ωB97X-V predicts that the gas-phase addition of CH₃OH to MoO₂(acac)2 giving MoO(CH₃O)(acac)2(OH) (acac: acetylacetonate) has a H–O distance in the product (broken bond) of 3.73 Å, a Mayer bond order of the broken H-O bond in the product of 0.00, a r(Mo–O) for the bond formed in the product of 1.84 Å, a Mo–O Mayer bond order in the product (new bond) of 1.05, a r(H–O) for the bond formed in the product of 1.01 Å and a H–O Mayer bond order in the product (new bond) of 0.85.
ωB97X-V gives the transition state of the gas-phase silylation Ni(dmap)2 + SiH2Cl2 → Ni(SiHCl2)(dmap) + Hdmap (triplet path, step 1 of 2; Hdmap: 1-dimethylamino-2-propanol, dmap: 1-dimethylamino-2-propoxide) a hydrogen–oxygen distance for the bond that the reaction forms of 1.30 Å and a H–O Mayer BO (bond made in the reaction) of 0.31.
ωB97X-D3(BJ) gives the gas-phase reaction Ru(chd)(CO)2 + Si(OH)2(OSiH3)2 → RuH(OSi(OH)(OSiH3)2)(chd)(CO)2 (second reactant: a molecular model of a geminal silanol; surface modeled: silica; chd: 1,3-cyclohexadiene) (remark: the new group bends back onto the metal, which a surface may not allow) a H–O distance in the product (broken bond) of 2.59 Å, a Mayer bond order of the broken H-O bond in the product of 0.00, a r(Ru–H) for the bond formed in the product of 1.57 Å, a Ru–H Mayer bond order in the product (new bond) of 0.85, a r(Ru–O) for the bond formed in the product of 2.07 Å and a Ru–O Mayer bond order in the product (new bond) of 0.48.
ωB97X-D3(BJ) predicts that the product complex of the gas-phase protolysis Si(NH2)(OCH3)3 + NH3 → Si(NH2)2(OCH3)2 + CH3OH (singlet) has a hydrogen–oxygen distance for the bond that the reaction forms of 0.97 Å and a H–O Mayer BO (bond made in the reaction) of 0.94.
ωB97X-D3(BJ) gives the reactant complex of the gas-phase protolysis Ir(acac)(cod) + (CH3)2NNH2 → Ir(CH3N(CH3)NH)(cod) + Hacac (singlet; Hacac: acetylacetone (enol), acac: acetylacetonate, cod: 1,5-cyclooctadiene) a hydrogen–oxygen distance for the bond that the reaction forms of 2.15 Å and a H–O Mayer BO (bond made in the reaction) of 0.02.